Calculations on Mg₂RhNiSb₂ (C2/c, #15) with r²SCAN yield a unit-cell parameter a of 8.545 Å, a unit-cell parameter b of 12.41 Å and a c-axis lattice parameter of 6.001 Å.
When Mo2C (phase not stated) is measured, the density is 9.2 g/cm³ (X-ray (theoretical) density). Calculations on dimolybdenum carbide (I4/mcm, #140) with r²SCAN yield a volumetric mass density of 9.594 g/cm^3, an avg. NN distance r_NN of 2.318 Å, a unit-cell parameter a of 5.252 Å, a c-axis lattice parameter of 5.118 Å and a mean Mo–neighbor distance (4 nearest neighbors) of 2.318 Å.
Calculations on NaRuPb₂O₆ (P2₁/c, #14) with HSE06 yield a net magnetization of 0.13 μB/atom.
With HSE12s, we obtain for a (001)-oriented film of NbGe (about 10 Å thick, with Ta for the outermost Nb) a computed E_gap of 0.00 eV.
Calculations on Ge7SbSSe6Te (P1) (far pair) with PET-OMAD-S (machine-learned potential) (remark: doubtful: it includes the strain energy of another functional's geometry) yield a pair binding energy (negative = bound) of 0.198 eV.
With MACE-MPA-0 (machine-learned potential), we obtain for CaMgTi₂O₆ (Pmn2₁, #31) an E_form of -3.14 eV/atom.
Calculations on the KCaBrI₂ (100) surface (P2₁/m, #11) (17.5 Å film) with HISS+SOC yield an E_vac − E_VBM of 7.15 eV.
Calculations on a (11-20) film of Ga3AlPSb3 (about 8 Å thick (on the ordered crystal's own axes), with As for the outermost Sb) with r²SCAN yield a CBM depth below vacuum of 3.95 eV.
With HSE06, we obtain for the W_Ta⁰ defect in TaW₂Mo (Immm, #71) (36-atom cell) an electronic density of states near the Fermi level (within about 0.4 eV) of 0.331 states/eV per atom.
Calculations on a neutral Nb-on-Ti antisite in Ti3Nb2Ge3 (P63/mcm) (32-atom cell) with HSEsol yield an electronic density of states near the Fermi level (within about 0.4 eV) of 0.527 states/eV per atom.
Calculations on the (11-20) surface of InGaPSb (P3m1) (6.3 Å film) with PET-MAD-S 1.6 (machine-learned potential) yield a surface energy σ of 0.38 J/m2.
With MGGAC, we obtain for the Fe₂AlSi (110) surface (P4/mmm, #123) (3.9 Å film) (remark: doubtful) a spin polarisation in the vicinity of the Fermi level of -46.60 %.
Calculations on a (110)-oriented film of magnesium acetylide (about 14 Å thick) with LDA yield a computed lowest direct bandgap of 2.124 eV.
Calculations on the Va_Zn⁰ defect (6-fold site) in Zn₁₃Al₂ (R3̄m, #166) (30-atom cell) with r2SCAN+D4 yield an electronic density of states near the Fermi level (within about 0.4 eV) of 0.332 states/eV per atom.
Calculations on the Co_Ir⁰ defect in TaIrCoAl (R3m, #160) (32-atom cell) with rev-vdW-DF2 yield a total spin moment m_s of the cell of 0.015 μ_B and a max. atomic spin moment m_s of 1.267 μ_B.
With r²SCAN, we obtain for the SrRuFeGe₂ (100) surface (I4̄m2, #119) (8.2 Å film) a net magnetization of 0.50 μB/atom.
Calculations on the Bi_S defect (site 2 of 2) in Ga₃Se₂S (P3m1, #156) (1 in 6) with vdW-DF2 (remark: doubtful) yield a total spin moment m_s of the cell of 0.244 μ_B and a max. atomic spin moment m_s of 0.036 μ_B.
With LDA, we obtain for the Cl_F defect (2-fold site) in a sheet of PtOF₂ (1 in 16) (remark: doubtful: it includes the strain energy of another functional's geometry) a substitutional energy of 1.14 eV.
With r2SCAN+D3(BJ)-ATM, we obtain for a neutral La vacancy (site 2 of 4) in H-type La2Si2O7 (P-1) (44-atom cell, from the pure elements) a formation energy of 15.32 eV.
Calculations on the (100) surface of BaCuSF (P4/nmm) (12.1 Å film) with r2SCAN+D4+SOC yield a CBM depth below vacuum of 1.53 eV.
With vdW-DF-C09, we obtain for Ta₃Nb₃Pt₂ (R32, #155) (remark: doubtful: it includes the strain energy of another functional's geometry) an E_form of -0.41 eV/atom.
Calculations on YHf₅In₈ (Cm, #8) (middle pair) with PBEsol (remark: doubtful: the result may have an error that comes from the set-up or the analysis) yield a pair binding energy (negative = bound) of -0.184 eV.
With HSE03, we obtain for the P_C defect (site 2 of 3) in Sn₂Ge₇C₃ (Cm, #8) (1 in 9) an electronic density of states near the Fermi level (within about 0.4 eV) of 0.076 states/eV per atom.
With SevenNet-l3i5 (machine-learned potential), we obtain for the Va_Ni⁰ defect (site 1 of 4) in TaNi₉Sb₂ (P4/mmm, #123) (48-atom cell, from the pure elements) a formation energy of 1.96 eV.
With r²SCAN, we obtain for a neutral In interstitial in Hf2InN (P63/mmc) (32-atom cell) an electronic density of states near the Fermi level (within about 0.4 eV) of 0.333 states/eV per atom.
With rSCAN, we obtain for Zr3Ti3GaBiSb (P-6) an electronic density of states near the Fermi level (within about 0.4 eV) of 0.495 states/eV per atom and an enthalpy of mixing ΔH_mix from the P6̄2m end members Zr₃Ti₃GaSb₂ and Zr₃Ti₃GaBi₂ of 1.275 meV/atom.
Calculations on the Hg₂Zn₃S₂Te₃ (010) surface (Imm2, #44) (6.4 Å film) with r²SCAN yield an avg. NN distance r_NN of 2.507 Å, a slab thickness between the outermost nuclei of 5.023 Å and a minimum nearest-neighbour distance of 2.290 Å.
Calculations on the tetragonal pentavanadium trisilicide (101) surface (8.4 Å film) with HSE06 yield an electronic density of states near the Fermi level (within about 0.2 eV) of 0.422 states/eV per atom.
Calculations on ZrGe₂N₄ (Cc, #9) with PBEsol yield a computed largest E_g near the Fermi energy of 1.468 eV and a computed gap between the highest occupied and lowest unoccupied levels of 1.468 eV.
With HSE06, we obtain for the Y_Mg⁰ defect in MgY₂Pd₃Al₄ (P4̄m2, #115) (40-atom cell) an electronic density of states near the Fermi level (within about 0.4 eV) of 0.477 states/eV per atom.
Calculations on the Au_Sb⁰ defect in Au₄In₃Sb (I4/mmm, #139) (32-atom cell) with HSEsol (remark: doubtful) yield an electronic density of states near the Fermi level (within about 0.4 eV) of 0.329 states/eV per atom.
Calculations on the MnAu₂Ag₆ (001) surface (C2/m, #12) (12.1 Å film) with HSE06 yield an electronic density of states near the Fermi level (within about 0.2 eV) of 0.238 states/eV per atom, a spin polarisation in the vicinity of the Fermi level of -4.64 % and a max. atomic spin moment m_s of 4.588 μ_B.